formula & case & method & average distance between the defect N atom and 3 neighboring W atoms [Å] & net spin magnetic moment [μ_B] \\
\hline
2H-WSe$_{2}$ & N$_\text{Se}$, 2H polytype, lattice parameters from experiment, C3v defect in the -1 charge state & r²SCAN & 2.016 & 0 \\